{"formula": "S₅TeW₃", "sg": "C2/m", "xc": "an optimally tuned hybrid with spin-orbit coupling", "calculated VBM–CBM gap [eV]": 1.1}
{"formula": "BaHgPF", "sg": "P4/nmm", "xc": "r²SCAN+rVV10", "V/N [Å^3/atom]": 22}
{"formula": "Cd₂CuS₄Zn", "sg": "I4̄2m", "xc": "r²SCAN", "bulk modulus K [GPa]": 68}
{"formula": "La2Pa", "sg": "I4/mmm", "xc": "r²SCAN+rVV10", "bulk modulus K [GPa]": 40}
{"formula": "ordered BaIn₁.₇₅Al₀.₂₅Te₄", "sg": "Pm", "xc": "r²SCAN+rVV10", "calculated density [g cm⁻³]": 5.40, "cohesive energy [eV per atom]": 3.51}
{"formula": "InRb₂ScSe₄", "sg": "R3̄m", "xc": "r²SCAN", "bulk modulus K [GPa]": 42}
{"formula": "Cd2Al6Te11", "sg": "C2", "xc": "r²SCAN+rVV10", "bulk modulus K [GPa]": 31}
{"formula": "Ge₂PSi₉Zr₆(0 0 1) surface", "sg": "P1̄", "xc": "RPBE", "remark": "on (001), next to P and Zr", "dissociative adsorption barrier of gas-phase H₂ (RPBE) [eV]": 0.78, "H₂ dissociation TS energy (RPBE) [eV]": 0.78}
{"formula": "AsNbO₅", "sg": "P4/n", "xc": "HSE", "calculated Eg (direct) [eV]": 5.35, "calculated density [g cm⁻³]": 4.55, "decomposition energy ΔEd (compound minus competing phases) [meV/atom]": 16}
{"formula": "GaMnNi₂", "sg": "Fm3̄m", "expt.": "saturation moment per atom = 1 μB (bulk samples)", "xc": "GGA-PBEsol", "net magnetic moment μ [Bohr magnetons per atom]": 1.0}
{"formula": "O₂Os₂Ti₅", "sg": "I4/mmm", "xc": "r²SCAN", "net magnetic moment μ [Bohr magnetons per atom]": 0.0}
{"formula": "Nb₆O₁₃Ra₄", "sg": "I4mm", "xc": "r²SCAN", "E_f [eV per atom]": -2.8}